Q: What does DFT-r2SCAN give for the (311) surface of diamond cubic Si (space group Fd-3m) (16.4 Å film, hydrogen-capped)?
A: The calculated direct gap Eg,dir is 1.374 eV.
In the lab, bulk Si (Fd-3m) shows a smallest direct gap of 3.4 eV (298 K, at Γ).

Task: estimate the DFT-HSE06 result for the (110) surface of Ag2HgGeS2Se2 (space group Fmm2) (5.8 Å film).
Answer: calculated direct gap Eg,dir 2.182 eV